VWMoRu (space group F-43m) / r2SCAN / density of electronic states g(E) within roughly 0.2 eV on either side of the Fermi level 0.906 states/eV per atom / average vF 3.568 10⁵ m/s